Calculated properties

According to ωB97M-V//r2SCAN+rVV10, NbCl$_{5}$ on mono-Cl-terminated Si(100)-(2×1), both dimer atoms carrying one Cl each (coverage 0.85 per nm², intact) (remark: not checked against measurements) has an adsorption energy (negative if bound) of -0.46 eV.